DFT results

## W3Ru2Ni (space group P4/mmm)
PET-OMat-S (machine-learned potential) results
cell volume per atom: 14.5 Å³ per atom

## intermetallic Co2Ni3Pt5Cu6 (space group P1, #1), P1 ordering, 59% unlike pairs
HSE06 hybrid DFT results
DOS within ~0.4 eV of EF: 0.304 states/eV per atom
near-EF spin polarization: -16.16 %
highest spin magnetic moment among all atomic sites: 2.357 Bohr magnetons